DFT results

| Compound | System | Method | Remark | d_min(Cl_molecule–H_inhibitor) [Å] | Precursor Ti height above the top non-hydrogen atom of the undisturbed layer [Å] | net Bader charge on the adsorbed molecule [e] |
|---|---|---|---|---|---|---|
| bare Ru(0001) | TiCl4 adsorbed on a full inhibitor layer of butanethiol (bound by BuSH → C4H9S* + ½ H2; 5.7 per nm²), less one molecule per cell,, 1.57 nm² cell | r²SCAN+rVV10 | it binds more strongly between the inhibitors; the adsorbed precursor is ionized, so this holds only at about one per cell | 2.67 | 0.6 | -0.54 |